COOH(a) → CO2(a) + H(a) on HfN(100)-Hf/N by rev-vdW-DF2 → length of the breaking O-H bond in the transition state 1.32 angstrom, imaginary frequency of the transition state (magnitude, rigid slab) 1357 cm^-1, net Bader charge of the adsorbate at the transition state -1.37 e, zero-point energy contribution to the forward activation barrier -0.21 eV
orthorhombic ZrSi2 (Cmcm, #63), vacant Zr site next to N at an interstitial site by LAK + defect scattering theory (remark: not checked against measurements) → Tr(Δρ0)/(3c) (c → 0) 81.8 μΩ cm per at.%
the reaction Co(CO)3(NO)* → Co(CO)3* + NO* on Co/Si-terminated CoSi2(110) by rev-vdW-DF2 (remark: this method missed its lab check; a bond is so stretched that an adsorbate may be little more than its pieces; a ligand is bound by another atom than usual; the saddle has no imaginary mode on a rigid slab; it probably has a faster way to split) → activation energy (Ea) relative to the adsorbed reactant state 0.00 eV
alpha-quartz SiO2 (P3_221, #154), Cu at an interstitial site next to Zr incorporated on the Si sublattice, charge +2, spin 1/2, about C1 symmetry, nucleus: Si with 4 O at 1.59 to 1.66 Å, 2.82 Å from the atom with the most spin by HSE (remark: the isotropic part lacks core polarization) → ²⁹Si isotropic hyperfine coupling constant 2.66 MHz, ²⁹Si dipolar hyperfine coupling T (A∥ = a_iso + 2T) -0.49 MHz
indium zinc oxide (amorphous, 1 In per 1 Zn), O atom (neighbours Zn at 1.94 Å (which has 5 O), In at 2.09 Å (5 O), In at 2.19 Å (6 O), In at 2.19 Å (6 O)), defect-free, quenched sample 3, 1 eV broadening, energy scale calibrated to ZnO's measured peak by LAK with a full core hole on r2SCAN geometries (remark: such values missed their lab check; a learned potential made the glass) → E_onset (O K-edge, σ = 0.25 Mb) 532.30 eV, normalized first moment of the O K-edge XAS spectrum over 528–548 eV 538.17 eV, location of the 1st of 2 maxima in the O K-edge absorption cross-section 534.5 eV, energy of the 2nd of 2 peaks in the O K-edge XANES 537.3 eV
bixbyite-structured In2O3 (111) surface without adsorbates, etch step CH2F2(g) → CH2F (on 1 O) + F (on 2 In) (CH2F2 breaking its C-F bond), 1.78 nm² cell by transition-state theory on RPBE//r2SCAN+rVV10 (remark: not checked against measurements) → log base 10 of the number of barrier crossings per second per open site from the gas at 25 °C and 1 Torr -24.5, log base 10 of the number of barrier crossings per second per open site from the gas at 250 °C and 1 Torr -13.0, log base 10 of the number of barrier crossings per second per open site from the gas at 600 °C and 1 Torr -6.7
•Si≡C3 defect near the Al2O3/4H-SiC(0001) interface, 0.8 Å into the 4H-SiC from interface 1, the Si face, (0001), of 4H-SiC against Al2O3, total charge 0, reaction: Si• + NH3 → Si-NH2 + H by HISS (remark: one path at one site in one model; an end point may not be fully relaxed; the path dips below its start; not checked against measurements) → EFS − EIS -0.39 eV
TaN (P-62m), K on Ta's site, the lowest of the inequivalent sites by RPBE on r2SCAN geometries (remark: not checked against measurements; may not be converged with the cell's size) → K impurity formation energy, referenced to bulk K and bulk Ta 5.18 eV
wurtzite GaN (P63mc), Ca on Ga's site next to Cd on Ga's site, net spin 0 μB at charge 0 and 1 μB at charge -1 by HSE (remark: the spin is unsure; may be a broken-symmetry spin state) → generalized coordinate change ΔQ, charge states 0/-1 2.01 amu^½ Å, largest shift in atomic position between the relaxed 0 and -1 charge states 0.16 angstrom
reaction NiCp(NO)* → Ni(NO)* + (Cp)* on Ni-terminated δ-Ni2Si(100) (axes b < a < c) precovered with 7.6 H per nm², 1.05 nm² cell by rev-vdW-DF2 (remark: this method missed its lab check on clean surfaces' barriers; the barrier may be too high, as the path starts above the reactants' lowest state; the layer rearranges into a higher form than its reference, and a lower one may exist; the clean surface was searched harder than the layer) → ΔETS relative to the clean surface (gas-phase reference for both) 1.03 eV
orthorhombic LiIr3 (Imm2, #44) by RPBE (remark: not checked against measurements) → spin-summed Fermi surface area 38.7 Å⁻², mean Fermi velocity vF 5.47 ×10⁵ m/s, Fermi-level DOS per atom 0.734 states/(eV atom)
cation-codoped polar orthorhombic Hf0.5Zr0.5O2 containing Y (6.25% of cation sites) and Ta (6.25% of cation sites), clamped to the polar phase's (001) plane at 0% biaxial strain, in its own lowest orientation, one quasi-random Hf14Zr14Y2Ta2O64 cell by r2SCAN+rVV10 → CN_eff(Ta) 6.6, mean bond length at Ta sites 2.046 angstrom, CN_eff(O) 3.4, mean bond length at O sites 2.135 angstrom